* Tl3OsBr7 (P1): HSE06 hybrid DFT theoretical smallest valence-to-conduction band separation at the same k-point 1.36 eV
* C22H30CuN4O14S2 (P-1): r2SCAN+SOC μ_orb of Cu (spins ∥ [1 −0.16 0.28]) 0.021 μ_B, μ_orb of Cu (spins ∥ [0.73 1 0.33]) 0.022 μ_B
* CaLaAgSi3 (Fmmm): r2SCAN meta-GGA Re ε_r at 633 nm wavelength 10, imaginary permittivity ε″ at 633 nm 12
* C13H15ClO7 (P1): r2SCAN+SOC r2SCAN+SOC band gap 2.42 eV
* LiHgAsCl6 (C2): r2SCAN+rVV10 formation enthalpy -1.1 eV atom⁻¹
* Ca2MnP2 (Ibam): r2SCAN meta-GGA number of electrons in occupied 3d states per Mn atom 5.6, occupied Mn 3d band center relative to the valence band maximum -2.61 eV, number of electrons in occupied 3p states per P atom 4.7, occupied P 3p band center relative to the valence band maximum -2.08 eV
* La2Co3IrSi4 (P-4m2): r2SCAN meta-GGA mean net atomic charge of La from Bader analysis 1.53 e, mean net atomic charge of Co from Bader analysis -0.43 e, mean net atomic charge of Ir from Bader analysis -2.00 e, mean net atomic charge of Si from Bader analysis 0.06 e
* LaCeSi (I4/mmm): r2SCAN meta-GGA ρλ figure of merit along the worst transport axis 33.2 ×10⁻¹⁶ Ω m², degree of spin polarization of the current -35 %
* UMn2Si2 (I4/mmm): r2SCAN meta-GGA magnetic moment per atom 0.0 μB/atom
* Ba2Cu3O4Cl2 (I4/mmm): HSE06 hybrid DFT theoretical smallest valence-to-conduction band separation at the same k-point 3.21 eV
* Gd2H4Te (R-3m): HSE06 hybrid DFT theoretical smallest valence-to-conduction band separation at the same k-point 2.30 eV, theoretical E_g (with SOC) 1.88 eV
* YZn6Ga2 (P4/mmm): r2SCAN meta-GGA reflectance dip wavelength 500 nm, reflectance at the dip 59 %
* Li3Rh2PuS6 (C2/m): HSE06 hybrid DFT theoretical energy gap 1.7 eV
* Cs3Tm2YS6 (C2/m): r2SCAN+rVV10 shifted to the HSE06 gap static index of refraction (electronic only) 2.17, high-frequency dielectric constant ε_∞ 4.72, index of refraction at 589 nm 2.27, double refraction at long wavelengths 0.046, birefringence at 589 nm 0.058, Abbe number 16
* LaRhBi2 (I4/mmm): r2SCAN+rVV10 number of electrons in occupied 5d states per La atom 2.1, number of electrons in occupied 4f states per La atom 0.2, E_F-referenced center of mass of the occupied La 4f partial DOS -1.70 eV, number of electrons in occupied 4d states per Rh atom 8.4, E_F-referenced center of mass of the occupied Rh 4d partial DOS -2.53 eV, number of electrons in occupied 6s states per Bi atom 1.7
* Pd8Cu (I4/mmm): r2SCAN meta-GGA magnetic moment per atom 0.0 μB/atom
* Pb3In2Cl8 (C2/m): r2SCAN+rVV10 number of electrons in occupied 6s states per Pb atom 2.0, occupied Pb 6s band center relative to the valence band maximum -6.92 eV, number of electrons in occupied 6p states per Pb atom 1.2, number of electrons in occupied 5s states per In atom 1.9, occupied In 5s band center relative to the valence band maximum -2.22 eV, number of electrons in occupied 5p states per In atom 0.8
* ScIn3S6 (P21/m): r2SCAN meta-GGA mean Sc Bader volume 10.8 Å3, mean In Bader volume 15.3 Å3, mean S Bader volume 25.5 Å3
* Ti3Ir2Ge3 (P-62m): r2SCAN meta-GGA (remark: metallic, and in good metals electrons carry most of the heat) Pugh ratio (K/G) 1.89, longitudinal wave velocity 5.35 km s⁻¹, transverse speed of sound 2.98 km s⁻¹, average elastic wave velocity v_m 3.32 km s⁻¹, θ_Debye 393 K, minimum lattice thermal conductivity κ_min 1.0 W/m-K
* Li2Ba2USe5 (C2/m): r2SCAN+rVV10 formation enthalpy -1.9 eV atom⁻¹
* C14H8CuN8 (Cc): r2SCAN+rVV10 number of electrons in occupied 3d states per Cu atom 9.2, occupied Cu 3d band center relative to the valence band maximum -2.34 eV, number of electrons in occupied 2p states per C atom 2.6, occupied C 2p band center relative to the valence band maximum -5.13 eV, number of electrons in occupied 2p states per N atom 3.7, occupied N 2p band center relative to the valence band maximum -3.95 eV
* C4H4N2O10V4Zn (Cmcm): r2SCAN+rVV10 hole effective mass along the b axis 2.6 m₀, c-axis hole effective mass 3.6 m₀
* Na2SrTa2O7 (I4/mmm): r2SCAN meta-GGA formation enthalpy -3.0 eV atom⁻¹
* Zr4IrAg (P4/mmm): r2SCAN meta-GGA number of electrons in occupied 4d states per Zr atom 3.1, E_F-referenced center of mass of the occupied Zr 4d partial DOS -1.74 eV, number of electrons in occupied 5d states per Ir atom 8.0, E_F-referenced center of mass of the occupied Ir 5d partial DOS -3.30 eV, number of electrons in occupied 4d states per Ag atom 9.7, E_F-referenced center of mass of the occupied Ag 4d partial DOS -5.32 eV
* NiPd4Pt (P2/m): r2SCAN meta-GGA plasma frequency ω_p 5.49 eV, Fermi-surface rms average of v_F 3.84 ×10⁵ m/s, interconnect figure of merit ρλ 8.06 ×10⁻¹⁶ Ω m², lowest plasma frequency ω_p 4.93 eV, maximum plasma energy ħω_p 6.10 eV, ρ × λ (best axis) 6.63 ×10⁻¹⁶ Ω m²
* SrCo6O11 (P6_3/mmc): r2SCAN+U shifted to the HSE06 gap theoretical absorption edge offset above E_g 0.08 eV, threshold energy for direct absorption of 10 per micrometer 1.86 eV, optical absorption coefficient for vertical transitions at a wavelength of 589 nm 26 per μm, ideal solar cell efficiency for a 0.5 μm thick absorber with direct absorption only 30.7 %
* Sc2ZrAl6 (P6/mmm): r2SCAN meta-GGA ε_2^inter(0.5 eV) 32, ε_2^inter(0.75 eV) 33, ε_2^inter(1 eV) 28, ε_2^inter(1.25 eV) 25, ε_2^inter(1.5 eV) 22, ε_2^inter(2 eV) 17
* CsMg3ZnP3 (Pmm2): r2SCAN meta-GGA number of electrons in occupied 5p states per Cs atom 6.0, occupied Cs 5p band center relative to the valence band maximum -8.41 eV, number of electrons in occupied 3d states per Zn atom 10, occupied Zn 3d band center relative to the valence band maximum -6.76 eV, number of electrons in occupied 3p states per P atom 4.9, occupied P 3p band center relative to the valence band maximum -1.72 eV
* Ga3O3N (Pm): r2SCAN meta-GGA number of electrons in occupied 2p states per N atom 4.4, occupied N 2p band center relative to the valence band maximum -2.02 eV
* Sc2GaC (P6_3/mmc): r2SCAN meta-GGA Sc–C nearest-neighbor distance 2.27 angstrom, Sc–Ga nearest-neighbor distance 3.08 angstrom
* LaMn2Al9 (P6/mmm): r2SCAN meta-GGA V/N 18 Å3/atom
* Y2Ru2Sn (Immm): r2SCAN meta-GGA theoretical energy gap 0.0 eV